Computed values

crystal, space group, functional, remark, result
Er₂SbSe, "R3̄m, No. 166", HSE06, -, density of states within about 0.2 eV of the Fermi level 0.351 states/eV per atom; spin polarisation near the Fermi level -5.43 %; largest spin moment on one atom 3.020 μB
ordered W₀.₅Mo₀.₅, "Fd3̄m, No. 227", HSE03, doubtful, density of states within about 0.2 eV of the Fermi level 0.458 states/eV per atom; mean Fermi velocity 4.882 10⁵ m/s
Y₂HfIn₃, "P4/mmm, No. 123", PBEsol, -, density of states within about 0.2 eV of the Fermi level 0.874 states/eV per atom; shear modulus (Hill average) 38.23 GPa; Young's modulus (Hill average) 98.18 GPa; elastic constant C11 104.8 GPa; elastic constant C12 51.89 GPa; elastic constant C13 65.18 GPa
Hf₂Nb₂Cu, "I4/mmm, No. 139", r2SCAN, -, "density of states within about 0.2 eV of the Fermi level 0.910 states/eV per atom; Drude plasma energy (mean over directions) 4.843 eV; Drude plasma energy (in the basal plane) 5.478 eV; Drude plasma energy (along c) 3.217 eV; resistivity times mean free path, ρλ (mean over directions) 9.686 10⁻¹⁶ Ω m²; resistivity times mean free path, ρλ (in the basal plane) 7.639 10⁻¹⁶ Ω m²"